Calculated properties

PBEsol predicts that monoclinic Li2Al2Se3Te [No. 5] has an average ε∞ of 5.479 and a directionally averaged long-wavelength refractive index of 2.341.